Within PBEsol on r2SCAN+rVV10 geometries, a short-circuited Ru(0001)/Hf$_{0.5}$Zr$_{0.5}$O$_2$(111)/Ru(0001) capacitor with a polar Pca2_1 film (6 cation planes thick, ordered alloy, hcp Ru strained to fit the film, abrupt single-domain model, polarization counted from cubic fluorite, with 1/2 O removed for each outermost cation at its top interface) (remark: not checked against measurements; such voltages were far off in lab checks, mostly with the wrong sign) is found to have a built-in potential at zero displacement field (top minus bottom electron barrier) of -0.24 V.
Within PBEsol on r2SCAN+rVV10 geometries, a short-circuited W(110)/Hf$_{0.5}$Zr$_{0.5}$O$_2$(001)/W(110) capacitor with a polar Pca2_1 film (8-cation-layer ordered-alloy film, bcc-W electrodes strained to the film lattice, monodomain, sharp interfaces, P relative to cubic fluorite, top interface with 1/2 extra O per terminal cation) (remark: not checked against measurements; such voltages were far off in lab checks, mostly with the wrong sign) is found to have a built-in potential at zero displacement field (top minus bottom electron barrier) of -0.15 V.
Within PBEsol on r2SCAN+rVV10 geometries, a shorted capacitor of polar (Pca21) Hf0.5Zr0.5O2 (001) between Mo(110) electrodes (8 cation planes thick, ordered alloy, bcc Mo strained to fit the film, abrupt single-domain model, polarization counted from cubic fluorite, with W in place of all the outermost cations and 1 O added for each outermost cation at its top interface) (remark: not checked against measurements; such voltages were far off in lab checks, mostly with the wrong sign) is found to have a built-in potential at zero displacement field (top minus bottom electron barrier) of 0.27 V.
a short-circuited Pt(001)/PbTiO$_3$(001)/Pt(001) capacitor with a tetragonal P4mm film (17 cation planes thick, ending in TiO2, fcc Pt strained to fit the film, abrupt single-domain model, with Nb in place of all the outermost cations at its top interface) was studied in RPBE on r2SCAN+rVV10 geometries (remark: not checked against measurements; such voltages were far off in lab checks, mostly with the wrong sign), where its built-in potential at zero displacement field (top minus bottom electron barrier) equals -0.14 V.
a short-circuited Al(111)/wurtzite Al$_{0.67}$Sc$_{0.33}$N(0001)/Al(111) capacitor (8 cation planes thick, ordered alloy with zigzag chains of the rarer cation, fcc Al strained to fit the film, abrupt single-domain model, with 1/3 N removed and 1/3 O added for each outermost cation at its top interface) was studied in RPBE on r2SCAN+rVV10 geometries (remark: not checked against measurements; an electrode reconstructed; such voltages were far off in lab checks, mostly with the wrong sign), where its built-in potential at zero displacement field (top minus bottom electron barrier) equals -0.34 V.